Na2FeO3 in P-1 | PBEsol+DMFT at 600 K | proportion of states on the magnetic ions at that gap's poorer edge: 43 %
tetragonal K2TeI6 in P4/mnc, No. 128 | r2SCAN+rVV10 | formation energy from the elements: -0.84 eV/atom
tetragonal WCrSr2O6 in I4/m, No. 87 | DFT-r2SCAN | cell volume per atom: 12.0 Å3/atom
bilayer nickelate Ni2La3O6 | DFT-r2SCAN | mass per unit volume: 6.90 g/cm^3 | energy relative to the most stable decomposition products: 53 meV/atom | cohesive energy per atom: 6.25 eV/atom | N(EF): 0.18 per eV per atom
monoclinic SnMnNiS4 in P2/m, No. 10 | DFT-r2SCAN | calculated energy gap: 0.51 eV
triclinic V2LiF7 in P-1, No. 2 | DFT-r2SCAN | formation energy from the elements: -3.20 eV/atom
tetragonal LiNaF2 in I4_1/amd, No. 141 | DFT-r2SCAN | net magnetic moment μ: 0.00 μ_B/atom
Cs4IrSbCl12 in P4/mmm | DFT-HSE06 | calculated energy gap: 0.00 eV